{"compound": "RbSrSb (rubidium strontium antimonide)", "space_group": "No. 194", "system": "using the KSrSb cell parameters", "method": "MACE-MPA-0 (machine-learned potential)", "bulk modulus [GPa]": 30}